First-principles data

Mg$_{3}$Ga$_{2}$Cr$_{12}$Se$_{24}$ (space group I$\bar{4}$m2, No. 119) by r2SCAN => electron mass m* in the basal (ab) plane 0.32 m_0, electron mass parallel to the c-axis 0.47 m_0